Calculated properties

crystal; symmetry; system; theory; electron affinity [eV]
BaSn2Te3; Pmc21; (110) surface, 4.1 Å film; LDA; 3.4